DFT results

When CaBi<sub>2</sub>O<sub>6</sub> (space group P-31m) is calculated with r²SCAN, the Ca root mean square displacement (1D RMSD) at 298 K is 0.088 Å, the Bi root mean square displacement (1D RMSD) at 298 K is 0.075 Å and the O root mean square displacement (1D RMSD) at 298 K is 0.094 Å.